Calculated properties

formula & case & functional & remark & quadrupole coupling C_Q of ²H [MHz] & field-gradient asymmetry η \\
\hline
amorphous InGaZnO4 (cooled at 270 K/ps) & H atom (neighbours Ga at 1.62 Å (which has 3 O), Zn at 1.84 Å (4 O); nearest O at 2.54 and 2.70 Å) at an O vacancy holding one H (charge +1; as H on metal; the missing O was bonded to 1 In, 1 Ga and 2 Zn; nearest metals Ga at 1.9 Å, Zn at 2.0 Å, In at 2.1 Å, Zn at 2.6 Å and Ga at 3.5 Å) & LAK on r2SCAN geometries & such values missed their lab check, which had only other elements; a learned potential made the glass & 0.077 & 0.13 \\